hexagonal Li3Sb in P63/mmc, +3.6% biaxial strain in the (0001) plane, other dimensions held by PBEsol (remark: without LO-TO splitting) → highest-frequency Γ mode without LO–TO splitting 423 cm-1
K2CdSnBr6 in R3 by PET-OMAD-S (machine-learned potential) (remark: without LO-TO splitting) → highest-frequency Γ mode without LO–TO splitting 155 cm-1
HgMg2S2Se in P3m1 by MACE-MPA-0 (machine-learned potential) (remark: without LO-TO splitting) → highest-frequency Γ mode without LO–TO splitting 324 cm-1
PdCu₂Ag in P4/mmm by HSE12s (remark: without LO-TO splitting) → highest-frequency Γ mode without LO–TO splitting 207 cm-1
Y₄Rh₃Pt in P4/mmm by PET-MAD-S 1.6 (machine-learned potential) (remark: without LO-TO splitting) → highest-frequency Γ mode without LO–TO splitting 206 cm-1
Ta₅Cr in P3̄m1 by MACE-MPA-0 (machine-learned potential) (remark: without LO-TO splitting) → highest-frequency Γ mode without LO–TO splitting 181 cm-1
C₁₀H₁₀Br₂N₂ in P1̄ by SevenNet-0+D3(BJ) (machine-learned potential) (remark: without LO-TO splitting) → highest-frequency Γ mode without LO–TO splitting 3167 cm-1
Be6CdHgSe8 in F-43m by PBEsol (remark: without LO-TO splitting) → highest-frequency Γ mode without LO–TO splitting 521 cm-1